Computed values

Formula  Case  Theory  Remark  Binding energy (positive if bound) relative to 2 separate atoms of interstitial H 3.2 Å into the amorphous SiO2 (Fermi level at the CBM of monoclinic HfO2) [eV]
oxygen vacancy with 2 incorporated hydrogen atoms near the interface of monoclinic HfO2(001) on amorphous SiO2  0.2 Å into the monoclinic HfO2 from interface 1  HSE06  one site in one model; not checked against measurements  1.69